{"formula": "low-density amorphous structure of InGaZnO₄ at 5.24 grams per cubic centimetre", "case": "O atom (bonded to 2 In and 2 Zn; 3.52 Å from the defect) at an O vacancy (charge +2; the missing O was bonded to 1 In, 2 Ga and 1 Zn; nearest metals Ga at 1.9 Å, Ga at 2.0 Å, Zn at 2.1 Å, In at 2.5 Å and Zn at 3.7 Å)", "xc": "DFT-r2SCAN", "remark": "such values missed their lab check; a learned potential made the glass; includes a lasting rearrangement of the glass", "C_Q(¹⁷O) [MHz]": -4.10, "η_Q": 0.68}